Calculated properties

Crystal  Case  Functional  Remark  Segregation energy from an interstitial site in bulk Mo (negative if bound) (most stable site) [eV]
O at the Σ3 (112)[1-10] symmetric tilt grain boundary in bcc Mo  one solute atom per 0.73 nm²  RPBE  the same calculation in r2SCAN missed its lab check  -1.38